| formula | system | functional | ground-state QTAIM charge of Mo [e] | Q_Bader of Mo (final state, incl. core-hole charge) [e] |
|---|---|---|---|---|
| bare (110)-oriented molybdenum surface | surface Mo atom (bonded to 10 Mo, and to N and Ti of the adsorbate; 0.2 Å above the adsorbate-free surface's top heavy atom) beside intact adsorbed Ti(NMe2)4, surface coverage 0.89 nm⁻² | r2SCAN on r2SCAN+rVV10 geometries | 0.11 | -0.34 |